{"formula": "Ta3Mo", "sg": "P4/mmm", "case": "-0.75% biaxial strain in the (001) plane", "xc": "LDA", "perpendicular strain ε⊥ along the (001) normal [%]": 0.797}
{"formula": "LuYO3", "sg": "P3m1", "case": "-2% (0001) biaxial strain", "xc": "PET-OMAD-S (machine-learned potential)", "energy relative to the unstrained structure [meV/atom]": 2.796, "mean in-plane stress σ∥ (positive = tensile) [GPa]": -1.765}